DFT results

Calculations on cyclo[C(CH$_2$C)CHCHCHCH]* on Ir(100) with RPBE//rev-vdW-DF2 (remark: the same calculation in rev-vdW-DF2 missed its lab check) yield a formation energy relative to CH$_4$(g) and H$_2$(g) of 7.31 eV.

With r2SCAN+rVV10, we obtain for the reaction O-Zr(NEt2)3* + H2O → O-Zr(NEt2)2(OH)* + HNEt2 (co-reactant's ligand exchange; following O-H* + Zr(NEt2)4 → O-Zr(NEt2)3* + HNEt2; the grafted Zr is bonded to two O of the surface) on hydroxylated monoclinic ZrO$_2$ ($\bar{1}$11) with a bridging OH density of 4.5 nm⁻² (simulation box cross-sectional area: 1.33 nm2) (remark: not checked against measurements) a reactant E$_{ad}$ (negative for exothermic adsorption) of -1.29 eV and a reaction energy from separated reactants to separated products at the most favorable site found of -1.08 eV.